orthorhombic ordered Mg2AgIn0.5Ga0.5S4 (Amm2) | HSE06 | density 3.418 g/cm^3 | ⟨d_NN⟩ 2.411 Å | unit-cell edge length a 8.166 Å | b-axis length 8.159 Å | unit-cell parameter c 11.00 Å | mean nearest-neighbour (NN) distance of indium for a coordination number of 4 2.453 Å
La3PtCu (C2/m) | HSE06 (remark: doubtful: it includes the strain energy of another functional's geometry) | E_form -0.6 eV atom⁻¹